Computed values

## AlI4* → AlI3* + I* on the Al-terminated θ-CuAl2(001) surface
harmonic transition-state theory on optB88-vdW//rev-vdW-DF2 results
remark: the same calculation in rev-vdW-DF2 missed its lab check on barriers; an adsorbate has partly split
200 °C forward rate constant, log10(k/s⁻¹): 10.9
300 °C forward rate constant, log10(k/s⁻¹): 11.1
400 °C forward rate constant, log10(k/s⁻¹): 11.2

## HCHO(ads) on Si-terminated MoSi2(112), tetragonal phase
detailed balance with unit sticking on optB88-vdW//rev-vdW-DF2 results
remark: the same calculation in rev-vdW-DF2 missed its lab check on binding energies
log10 of the thermal desorption rate constant k_des in s⁻¹ at 200 °C: -1.1
log10 of the thermal desorption rate constant k_des in s⁻¹ at 300 °C: 2.1
log10 of the thermal desorption rate constant k_des in s⁻¹ at 400 °C: 4.3

## amorphous InGaZnO4 of low density (4.75 g/cm³), O atom (of a hydroxyl; neighbours Zn at 1.91 Å (which has 4 O), In at 2.26 Å (4 O); H at 0.977 Å; 0.98 Å from the defect) at interstitial H (charge -1; as a hydroxyl; nearest metals Zn at 2.3 Å, Ga at 2.3 Å, In at 2.6 Å, In at 2.8 Å and In at 2.8 Å)
HSE06 on r2SCAN geometries results
remark: such values missed their lab check; a learned potential made the glass; it may ionize in a larger cell; metals trap two of the electrons, and in HSE06 such forms are almost never as stable as charge +1; includes a lasting rearrangement of the glass
nuclear quadrupole coupling constant C_Q of ¹⁷O: -5.35 MHz
η (EFG): 0.85

## amorphous In-Ga-Zn oxide (In:Ga:Zn = 2:1:1), O atom (bonded to 1 In, 1 Ga and 1 Zn; to 2 In and 1 Ga without the defect; 2.13 Å from the defect) at an O vacancy (charge +2; the missing O was bonded to 2 Ga and 1 Zn; nearest metals Zn at 2.0 Å, Ga at 2.2 Å, Ga at 2.3 Å, Ga at 2.5 Å and Ga at 3.3 Å)
DFT-r2SCAN results
remark: such values missed their lab check; a learned potential made the glass
nuclear quadrupole coupling constant C_Q of ¹⁷O: 3.67 MHz
η (EFG): 0.35

## the aqueous oxidation of the Ge-H bond of Ge(GeH3)3-H (a cluster model of germanium) by peracetic acid, 3 further explicit waters, etchant at 1 mol/L, one-step oxidation
ωB97M-V/SMD//B3LYP-D4 results
remark: this method missed its lab check
G_rel of the reactant complex (RC) at 25 °C, with the infinitely separated reactants set to zero: 18.5 kJ mol⁻¹
ΔG of the product complex vs. separated reactants (25 °C): -340.3 kJ mol⁻¹

## single interstitial Zn atom in a-LaAlO3, midgap Fermi level
HSE06 on r2SCAN geometries results
remark: not checked against measurements; a learned potential made the glass
thermodynamically stable charge state: 2 e

## the reaction Al(N(CH3)2)3F* → Al(N(CH3)2)3* + F* on Al-terminated γ-TiAl(110)
r2SCAN+rVV10//rev-vdW-DF2 results
remark: the same calculation in rev-vdW-DF2 missed its lab check; the slab's lower magnetic state isn't used
energy barrier for the surface reaction from the adsorbed initial state: 0.70 eV

## CH3CC* → CH2CC* + H* on C49 TiSi2(021) (Si-terminated, a < c < b setting)
optB88-vdW//rev-vdW-DF2 results
remark: not checked against measurements
ΔE_rxn (species adsorbed separately): 0.23 eV